With r2SCAN, we obtain for substitutional Hg on the Ga site (next to 2 Ca, 8 Ga and 2 Ir) in CaGa4Ir [No. 51] (1 in every 16 substituted) a cell parameter a of 7.713 angstrom, a b-axis lattice constant of 4.075 angstrom, a cell length c of 7.071 angstrom, a mean distance between the dopant and its 12 nearest neighbours of 2.986 angstrom and a volume change per atom of 1.422 %.